Computed values

We ran r²SCAN on In(Cd) (site 1 of 5) in monoclinic ordered CdS0.2Te0.8 (No. 8) (substituted fraction x = 1/15) (remark: doubtful: the moment doesn't fit the electron count, so bands are partly filled on this k-mesh) and found that its computed widest gap near the Fermi level is 0.637 eV and its computed gap between filled and empty levels is 0.000 eV.

When neutral H(i) in monoclinic HgCoC4N4S4 (No. 5) (cell size N_atoms = 28) is calculated with HISS, the computed widest gap near the Fermi level is 2.315 eV, the computed gap between filled and empty levels is 2.315 eV, the net spin moment of the cell is 5 μB and the largest spin moment on one atom is 2.581 μB.

We ran PBE0 on neutral Sc(i) in rhombohedral ScCr2AlO6 (No. 146) (cell size N_atoms = 40) and found that its computed widest gap near the Fermi level is 1.639 eV, its computed gap between filled and empty levels is 0.879 eV, its net spin moment of the cell is 21 μB and its largest spin moment on one atom is 2.469 μB.

When orthorhombic RbH2OF (No. 62) is calculated with r2SCAN+D3(BJ)-ATM, the computed widest gap near the Fermi level is 6.367 eV and the computed gap between filled and empty levels is 6.367 eV.

When P(S) in tetragonal BiGaO2S (No. 99) (substituted fraction x = 1/6) is calculated with HSE06, the computed widest gap near the Fermi level is 0.873 eV, the computed gap between filled and empty levels is 0.748 eV, the net spin moment of the cell is 1 μB and the largest spin moment on one atom is 0.317 μB.

When orthorhombic GeSi5 (No. 38) is calculated with M06-SX, the computed widest gap near the Fermi level is 0.825 eV and the computed gap between filled and empty levels is 0.825 eV.

When Li(Na) in rhombohedral sodium hexafluorobismuthate (No. 148) (substituted fraction x = 1/4) is calculated with r²SCAN, the computed widest gap near the Fermi level is 5.451 eV and the computed gap between filled and empty levels is 3.826 eV.

When S(I) in monoclinic ordered CsBr0.6I0.4 (No. 12) (substituted fraction x = 1/6) is calculated with HSE06, the computed widest gap near the Fermi level is 2.353 eV, the computed gap between filled and empty levels is 1.916 eV and the net spin moment of the cell is 1 μB.

When tetragonal ordered InP0.5As0.25Sb0.25 (No. 82) is calculated with MS1, the computed widest gap near the Fermi level is 0.285 eV and the computed gap between filled and empty levels is 0.285 eV.

When P(Se) (site 2 of 3) in monoclinic Mg2CdSe3 (No. 9) (substituted fraction x = 1/18) is calculated with r2SCAN+rVV10, the computed widest gap near the Fermi level is 1.601 eV and the computed gap between filled and empty levels is 0.546 eV.

We ran r²SCAN on neutral K(Sr) in orthorhombic KSrBrI2 (No. 63) (cell size N_atoms = 30) and found that its computed widest gap near the Fermi level is 4.234 eV and its computed gap between filled and empty levels is 0.000 eV.

When Cu2FeSiSe4 (Fmm2) is calculated with PBE0, the computed widest gap near the Fermi level is 2.526 eV, the computed gap between filled and empty levels is 2.526 eV and the largest spin moment on one atom is 3.459 μB.